PBE run on InB5N6 (P3m1) finished: theoretical density = 4.684 g/cm^3, mean nearest-neighbour (NN) spacing = 1.633 angstrom, lattice parameter a = 2.603 angstrom, unit-cell edge length c = 15.28 angstrom, mean distance between the indium site and the 4 closest atoms = 2.526 angstrom
PBEsol run on SnZrBa2O6 (Fm-3m) finished: theoretical density = 6.753 g/cm^3, mean nearest-neighbour (NN) spacing = 2.243 angstrom, lattice parameter a = 8.297 angstrom, mean distance between the barium site and the 8 closest atoms = 2.933 angstrom
PBEsol run on L11 NiCu (R-3m) finished: theoretical density = 9.451 g/cm^3, mean nearest-neighbour (NN) spacing = 2.471 angstrom, lattice parameter a = 2.471 angstrom, unit-cell edge length c = 12.19 angstrom, minimum distance from Ni to any other atom = 2.471 angstrom
PBE run on Zr2CN (Fd-3m) finished: theoretical density = 6.860 g/cm^3, mean nearest-neighbour (NN) spacing = 2.324 angstrom, lattice parameter a = 9.312 angstrom